Simulation summary

[PET-OMAD-S (machine-learned potential)] trigonal Zn₅MgS₃Te₃ (space group No. 156): elastic stiffness constant C44 = 18.71 GPa, Poisson's ratio (Hill) = 0.315, polycrystalline longitudinal sound velocity = 4.254 km s⁻¹, transverse elastic wave velocity in the polycrystal = 2.211 km s⁻¹, Debye temperature (elastic) = 255.0 K
[PET-MAD-S 1.6 (machine-learned potential)] tetragonal Ga₅P₂AsSb₂ (space group No. 119): elastic stiffness constant C44 = 49.53 GPa, Poisson's ratio (Hill) = 0.242, hardness (Vickers, empirical estimate) = 5.836 GPa, polycrystalline longitudinal sound velocity = 4.744 km s⁻¹, transverse elastic wave velocity in the polycrystal = 2.769 km s⁻¹, Debye temperature (elastic) = 316.9 K
[PET-OMAD-S (machine-learned potential)] hexagonal MoZrN₂ (space group No. 174): elastic stiffness constant C44 = 149.3 GPa, Poisson's ratio (Hill) = 0.287, polycrystalline longitudinal sound velocity = 7.562 km s⁻¹, transverse elastic wave velocity in the polycrystal = 4.135 km s⁻¹, Debye temperature (elastic) = 607.6 K
[PET-OMat-S (machine-learned potential)] tetragonal CuPtW (space group No. 129): elastic stiffness constant C44 = 80.61 GPa, Poisson's ratio (Hill) = 0.325, polycrystalline longitudinal sound velocity = 4.419 km s⁻¹, transverse elastic wave velocity in the polycrystal = 2.250 km s⁻¹, Debye temperature (elastic) = 307.8 K